Simulation summary

* CHF$_3$ on the fully Si–H terminated Si(110) surface, coverage 0.80 per nm², intact: ωB97M-V//r²SCAN+rVV10 (remark: not checked against measurements) adsorption energy, negative when adsorption is favourable -0.17 eV
* lone Cu ad-atom on Pd(110): transition-state theory on PBEsol (remark: the same calculation in r2SCAN+rVV10 missed its lab check on barriers) surface-diffusion hop rate per path, lowest-barrier direction, 25 °C 220000 s⁻¹, surface-diffusion hop rate per path, lowest-barrier direction, 100 °C 5.7e+06 s⁻¹, surface-diffusion hop rate per path, lowest-barrier direction, 250 °C 2.4e+08 s⁻¹, surface-diffusion hop rate per path, lowest-barrier direction, 400 °C 1.9e+09 s⁻¹
* cubic ZnSe (F$\bar{4}$3m, cubic), shear displacement of 1/2[1$\bar{1}$0] across the (111) slip plane, in the shuffle set, with 2×10²⁰ free holes per cm³: HSE06 on r²SCAN geometries (remark: not checked against measurements) γ$_{us}$ (normal and lateral relaxation) 739 mJ/m²
* polar orthorhombic (Pca21) Hf0.5Zr0.5O2 with Ti on 6.25% of the cation sites, (111) film at -3% biaxial strain, one quasi-random Hf15Zr15Ti2O64 cell, uniform polarization reversal with the polar and spacer layers swapping roles: DFT (PBEsol) (remark: not checked against measurements) energy barrier for polarization reversal 28.2 meV per formula unit, energy of the switched state relative to the initial state, with the dopant sites unchanged -0.3 meV per formula unit, half the switched polarization along c 61.2 μC/cm2
* zinc-blende GeSi, substitutional Ni impurity at the Ge site: DFT (r2SCAN) shortest Ni–Si bond length, q = 0 2.19 Å, off-centre displacement of the Ni atom at charge 0 0.19 Å, shortest Ni–Si bond length, q = -1 2.19 Å, off-centre displacement of the Ni atom at charge -1 0.15 Å, shortest Ni–Si bond length, q = -2 2.17 Å, off-centre displacement of the Ni atom at charge -2 0.08 Å
* gas-phase reaction Y(Me-amd)3 + H2O → Y(OH)(Me-amd)2 + HMe-amd, Me-amd: N,N'-dimethylacetamidinato: ωB97M-V//PBE0-D3(BJ) (remark: not checked against measurements; the saddle lies below the separated products; the reactants first form a complex; the barrier from the reactants' complex may be much higher) enthalpy of activation, ΔH‡, at T = 298 K for a single step, with separated reactants as the zero of enthalpy -57.8 kJ/mol, one-step Gibbs activation energy at 298 K and 1 bar with respect to the free reactants -8 kJ/mol, one-step Gibbs activation energy at 500 K and 1 bar with respect to the free reactants 27 kJ/mol, one-step Gibbs activation energy at 700 K and 1 bar with respect to the free reactants 61 kJ/mol
* [TeF$_6$]²⁻ anion in water, octahedral, singlet: ωB97M-V/SMD//B3LYP-D4 with 12 explicit outer waters total IAO charge on the outer water molecules -0.45 e
* amorphous InGaZnO4, O atom (bonded to 3 In, 1 Ga and 1 Zn; to 3 In and 1 Ga without the defect; 3.95 Å from the defect) at interstitial H (charge -1; as H on metal; nearest metals In at 1.9 Å, In at 2.0 Å, Zn at 3.3 Å, Zn at 3.3 Å and Ga at 3.3 Å): LAK on r²SCAN geometries (remark: such values missed their lab check; a learned potential made the glass; usually not the lowest form at this charge) C_Q(¹⁷O) -3.15 MHz
* the gas-phase dissociative electron attachment e⁻ + ZrF3(NH2) → ZrF3⁻ + NH2: CCSD(T)//ωB97X-D3(BJ) (remark: not checked against measurements) 0 K thermochemical threshold energy 3.25 eV
* reaction Cu(vtms)* → Cu* + vtms* on Al-terminated θ-CuAl2(001), vtms: vinyltrimethylsilane, SiC5H12: optB88-vdW//rev-vdW-DF2 (remark: this method puts whole depositions too far uphill; the surface itself rearranges) reaction energy at infinite separation of the adsorbed species -0.30 eV
* the aqueous conversion of [Co(NH3)5(H2O)]²⁺ (octahedral, quartet) to [Co(NH3)5]²⁺ (trigonal bipyramidal, quartet), balanced by liquid water: r²SCAN-D4/SMD//B3LYP-D4 with no outer waters (remark: not checked against measurements) ΔG° at 25 °C 10.1 kJ/mol
* fluorinated wurtzite ZnO(10-10), with 11.9 F per nm², reaction Zn* + F* + HCl(g) → ZnCl* + HF(g) at a top Zn atom (originally bonded to 4 F and 1 O), 1.34 nm² cell: ωB97M-V//r²SCAN+rVV10 (remark: not checked against measurements; the surface is metastable, as it has a lower form) reaction energy of ligand uptake -0.57 eV
* surface reaction WOCl$_4$(ads) + B(ads) → WOCl$_3$(ads) + BCl(ads) on W(110): rev-vdW-DF2 (remark: this method puts whole depositions too far uphill) reaction energy at infinite separation of the adsorbed species -0.66 eV
* gas-phase dissociation AlBr3(PMe3)⁻ → AlBr2(PMe3)⁻ + Br: ωB97M-V//ωB97X-D3(BJ) (remark: not checked against measurements) energy change on dissociation at 0 K 3.00 eV
* amorphous InGaZnO_x (In/Ga/Zn molar ratio 1/2/1), In atom (neighbours O at 2.10, 2.16, 2.16, 2.16, 2.27 and 2.28 Å; nearest metal Ga at 3.26 Å; 5.2 Å from the defect) at an O vacancy (charge +1; the missing O was bonded to 1 In and 2 Ga; nearest metals Ga at 1.7 Å, In at 2.0 Å, Ga at 2.4 Å, Zn at 2.7 Å and Ga at 3.6 Å): DFT (r2SCAN) (remark: not checked against measurements; a learned potential made the glass; this method's Ga and In couplings were 30 to 70% too small in two measured radicals; the isotropic part lacks core polarization; this form is never the stable one in HSE06) isotropic ¹¹⁵In HFCC 45.0 MHz, ¹¹⁵In hyperfine coupling tensor principal component (smallest in magnitude) 42.4 MHz, middle eigenvalue of the In-115 hyperfine matrix (ordered by magnitude) 42.8 MHz, ¹¹⁵In HFCC (largest-magnitude principal component) 50.0 MHz
* bare RuAl(110), Si atom (in C2H6Si; bonded to 2 C, and to 2 Ru of the surface) of reacted SiHMe3 (split into C2H6Si (on Ru), H (on Ru) and CH3 (on Ru)), coverage 1.00 per nm²: r²SCAN on r²SCAN+rVV10 geometries (remark: other products may be lower) Si Bader charge (ground state) 1.90 e, q$_{Bader}$(Si) with the core hole (hole charge included) 0.82 e, number of electrons gained by the adsorbate on core-hole formation from Bader analysis, which overestimates the charge transfer 1.40
* wurtzite GaN (P63mc), In migration by the vacancy mechanism, path: the lowest for long-range travel within one plane, on Ga's site, paired with a vacancy of Ga, charge -3: DFT (r2SCAN) (remark: a rival form or path lies close; not checked against measurements) activation energy for migration under hydrostatic strain, volume change -1.5% 2.049 eV, activation energy for migration under hydrostatic strain, volume change +1.5% 2.148 eV, activation energy for migration under -2% biaxial strain in the (001) plane 1.966 eV, activation energy for migration under +2% biaxial strain in the (001) plane 2.214 eV, E$_m$ under [100] uniaxial stress at -1% strain (most favourable orientation) 1.973 eV, E$_m$ under [100] uniaxial stress at +1% strain (most favourable orientation) 2.063 eV
* Rh(CH$_3$)(CO)$_2$(ads) → Rh(CO)$_2$(ads) + CH$_3$(ads) on Rh(211): rev-vdW-DF2 (remark: this method missed its lab check) energy barrier for the surface reaction from the adsorbed initial state 0.04 eV
* surface reaction N$_2$H$_4$(ads) + F(ads) → NH$_2$NH(ads) + HF(ads) on Ir(111): harmonic transition-state theory on rev-vdW-DF2 (remark: this method missed its lab check on barriers) log10 of the reverse reaction rate per site in s⁻¹ at unit coverages and 300 °C 9.1
* monoclinic HfO$_2$ (P2$_1$/c, monoclinic), substitutional Fe impurity at the Hf site, charge 0, spin 2, about C1 symmetry, nucleus: Fe with 6 O at 1.82 to 2.26 Å, part of the defect and with the most spin: PBEsol on HSE06 geometries (remark: transition-metal guests' couplings missed their lab check; the ground state is unsure; the orbital term is left out, and may be large) isotropic component of the ⁵⁷Fe A tensor -13.9 MHz, ⁵⁷Fe dipolar hyperfine parameter A$_{dip}$ (A∥ = A$_{iso}$ + 2A_dip) 3.44 MHz
* sapphire (Al$_2$O$_3$), substitutional P impurity at the Al site, net spin 1 μB at charge -1 and 0 μB at charge -2: DD-r²SCAN + one-dimensional multiphonon theory with HSE06 coupling (remark: such values missed their lab check badly, and real capture can be far faster) electron capture cross section by direct multiphonon emission at 300 K for the defect in charge state -1 7.4e-20 cm²
* electron-induced dipolar dissociation of gaseous C$_2$F$_5$I into CF$_2$I⁺ and CF$_3$⁻, parent molecule: pentafluoroiodoethane: PBE0-D3(BJ)//ωB97X-D3(BJ) (remark: not checked against measurements) 0 K thermochemical threshold energy 10.27 eV
* cation-codoped polar orthorhombic Hf$_{0.5}$Zr$_{0.5}$O$_2$ containing Gd (6.25% of cation sites) and Ta (6.25% of cation sites), stress-free, one quasi-random Hf14Zr14Gd2Ta2O64 cell, uniform polarization reversal through the tetragonal structure: HSE06 on r²SCAN+rVV10 geometries (remark: not checked against measurements; probably an upper bound) energy barrier for polarization reversal 47.4 meV per formula unit
* zinc-blende AlAs (F-43m), Sb on Al's site, charge +2, no free-carrier scattering, 1e20 defects/cm³: PBEsol (partly with r²SCAN force constants) + T-matrix and Boltzmann transport (remark: the same calculation in r2SCAN missed its lab check on dopants that give free carriers; from a small supercell, whose images affect the defect strongly) lattice thermal conductivity at 300 K with defect scattering from the mass difference only 34.5 W m-1 K-1